First-principles data

formula & system & method & remark & ΔE$_{f}$(min) + ΔE$_{m}$(long-range) for charge state +1 [eV] \\
\hline
interstitial H in amorphous SnO2 & 156-atom sample no. 2, Fermi level at the conduction band minimum, against ½H2 & HISS & a learned potential made the glass; the activation energy is too high, to judge by measurements on In-Ga-Zn oxides & 0.02 \\